Computed values

formula & symmetry & case & functional & remark & result \\
\hline
zinc-blende GaP & - & arsenic dopant on a gallium site (AsGa), total magnetic moment 0 μB for q = +2 and 1 μB for q = +1 & DD-r²SCAN & the same atoms are lower as another defect & (2+/+) level relative to the valence band maximum 0.74 eV; (2+/+) level's depth below the conduction band minimum 1.61 eV \\
WC & P-6m2, #187 & osmium dopant on a tungsten site (OsW), chemical-potential range limited by precipitation of the pure elements or by vacancies forming spontaneously, without other compounds as competing phases & optB86b-vdW on r²SCAN geometries & not checked against measurements & heat of solution of bulk osmium at the W-rich limit 1.10 eV; heat of solution of bulk osmium at the C-rich limit 0.61 eV \\
N/Re(0001) (single adatom) & - & - & GGA-PBEsol & the same calculation in r2SCAN+rVV10 missed its lab check on barriers & hopping barrier along the easiest diffusion direction 0.629 eV \\
clean rutile GeO2 (110) surface & - & ordered monolayer of the amine C10H6F17N (R-NH2 → RNH2*, R = 1H,1H,2H,2H-perfluorodecyl) & r²SCAN+rVV10 on rev-vdW-DF2 geometries & not checked against measurements; sensitive to the slab's thickness; a small difference, which magnifies errors & ΔE per added molecule (2.24 → 2.80 molecules/nm², ΔE < 0 favorable) -2.6 eV; ΔE per added molecule (2.80 → 3.74 molecules/nm², ΔE < 0 favorable) -1.6 eV \\
single O vacancy in the near-interface region of an amorphous Al2O3/(-201)-oriented β-Ga2O3 structure & - & 6.0 Å into the β-Ga2O3 from interface 2, total charge +1, reaction: H in the O vacancy → the vacancy + H on a nearby anion & r²SCAN + harmonic transition-state theory & one path at one site in one model; only H's modes are counted; no tunnelling; not checked against measurements & ratio of forward rate constants for H and D, kf(H)/kf(D), at 125 °C 1.7; ratio of forward rate constants for H and D, kf(H)/kf(D), at 400 °C 1.5; factor by which the reverse reaction is faster with hydrogen than with deuterium at 125 °C 4.0; factor by which the reverse reaction is faster with hydrogen than with deuterium at 400 °C 2.4 \\
low-cristobalite SiO2(101) carrying 4.9 single (Q³) SiOH groups per 100 Å² & - & reaction La-O-H* + Zr(NMe2)4 → La-O-Zr(NMe2)3* + HNMe2 (next cycle's ligand exchange; following O-H* + LaCp3 → O-La(C5H5)2* + CpH and then O-La(C5H5)2* + H2O → O-La(C5H5)(OH)* + CpH and then O-La(C5H5)(OH)* + H2O → O-La(OH)2* + CpH; the grafted La is bonded to two O and two OH of the surface), slab area 1.63 nm² per cell & r²SCAN+rVV10 & the starting surface has a lower form; charges from the smooth valence density & transition-state Bader charge of the reacting oxygen atom -1.32 e; transition-state Bader charge of the reacting hydrogen atom 0.59 e; transition-state Bader charge of the reacting zirconium atom 2.41 e; transition-state Bader charge of the reacting nitrogen atom -1.28 e \\
C & Fd-3m & B on C's site next to a vacancy of C, net spin 1 μB at charge -2 and 0 μB at charge -3 & DD-r²SCAN & the pair isn't bound at some charges; an unsure charge correction; such values missed their lab check & vertical emission energy for radiative capture of an electron by the defect in charge state -2 0.11 eV; vertical excitation energy from the defect level to the CBM, initial charge state -3 0.49 eV; vertical emission energy for radiative capture of a hole by the defect in charge state -3 5.09 eV; vertical valence-band-to-defect transition energy, initial charge -2 5.48 eV \\
monoclinic HfO2 & P21/c & Ba on Hf's site next to Nb on Hf's site, charge -2, spin 1/2, about C1 symmetry, nucleus: Hf with 7 O at 2.05 to 2.25 Å, 3.49 Å from the atom with the most spin & DD-PBE0 on HSE06 geometries & - & Voronoi atomic spin population ρ 0.002 electrons \\